Compound; Symmetry; Method; Result
rhombohedral UY₂NaS₆; R3; r2SCAN+rVV10 shifted to the HSE06 gap; "photon energy at which the direct absorption coefficient reaches 1 μm⁻¹ 3.07 eV; calculated absorption edge offset above E_g 0.24 eV; photon energy at which the direct absorption coefficient reaches 10 μm⁻¹ 3.67 eV; α_dir(589 nm) 0.00 per μm; photovoltaic efficiency limit of a 0.5 μm film from direct optical transitions 3.0 %"
tetragonal CuCo₂Zr₅; I4/mcm; r2SCAN; net spin moment 0.00 μ_B/atom
Hf5MoIn2; I4/mmm; r2SCAN; ρλ product along the least favorable axis 27.4 ×10⁻¹⁶ Ω m²
Ca3Pd4Ge2; C2/m; r2SCAN; "energy width ΔE of the hyperbolic window 0.50 eV; average interband dielectric loss factor ε″ over the 800–2500 nm band 27"